First-principles data

CaRu2SiP (I4mm) by r2SCAN meta-GGA -> shortest Ru–P distance 2.32 angstrom, shortest Ru–Si distance 2.36 angstrom, shortest Ca–Ru distance 3.15 angstrom